Simulation summary

formula & system & method & remark & d(vacancy–nearest Zr) after relaxation [Å] & d(vacancy–nearest Ru) after relaxation [Å] & d(vacancy–nearest O) after relaxation [Å] & equilibrium distance from the moved O to the nearest Ru [Å] & distance from the moved O to the nearest O (after relaxation) [Å] \\
\hline
ferroelectric o-phase (Pca21) ZrO2 (001) layer between two grounded O-terminated RuO2 (100) contacts & 8 cation planes thick, rutile RuO2 strained to fit the film, abrupt single-domain model, polarization counted from cubic fluorite, polarized from bottom to top, with one O moved from the film's outermost layer into the electrode at the top interface, one per 80 Å², neutral cell & r2SCAN+rVV10 & not checked against measurements; an electrode reconstructed; the film's middle turned into the tetragonal phase & 2.09 & 2.21 & 2.23 & 1.88 & 2.15 \\